Compound & Symmetry & System & Theory & Density of states N(E) averaged over approximately E$_F$ ± 0.4 eV [states/eV per atom] \\
\hline
ordered Si$_{1.5}$Ge$_{0.5}$C & #156 & pressure: 1 GPa & GFN1-xTB (tight binding) & 0.280 \\